Calculated properties

Compound  System  Theory  Remark  Result
a-InGaZnO4 model prepared by cooling at 3 K/ps  O atom (bonded to 1 In, 1 Ga and 2 Zn at 1.89 to 2.17 Å), defect-free, quenched sample 5  HSE06 on r2SCAN geometries  such values missed their lab check; a learned potential made the glass  ¹⁷O C_Q -2.72 MHz
amorphous SiO2 with 4.1 OH/nm²  band of the Si-C stretch of CH3 bonded to Si (mixed with the motion of the slab's own bonds; one mode per cell) at the reacting site after the step O-H* + SiMe3Cl → O-SiMe3* + HCl, 1.5 nm² cell  r2SCAN+rVV10  one small patch, and a learned potential made the glass; the product may have lower forms; less sure, as it couples to atoms that were held  assigned motion's contribution to the vibrational band 19 %